crystal, symmetry, theory, V/N [Å³/atom]
CeSrBaO₄, #62, r²SCAN, 17.3
Cs₅C₆, #20, r2SCAN+rVV10, 43.8
WNb₅Sb₂, #134, r²SCAN, 18.0
Cs3C14, P-1, r2SCAN+rVV10, 13.0